[r²SCAN+U] orthorhombic NaNO2 (Imm2, no. 44), without spin polarization: incompressibility = 30 GPa [measured: NaNO2 (Imm2): bulk modulus 21.9 GPa (single crystal, diamond-anvil single-crystal XRD)]